Computed values

The 99Ru Mössbauer spectrum of NbV5Ru4 [P4/mmm] was studied in r²SCAN, where its mean IS (vs. metallic Ru) equals 0.07 mm/s.
Within r²SCAN, the 99Ru Mössbauer resonance in Hf6FeRu5 [Immm] is found to have a mean IS (vs. metallic Ru) of -0.06 mm/s.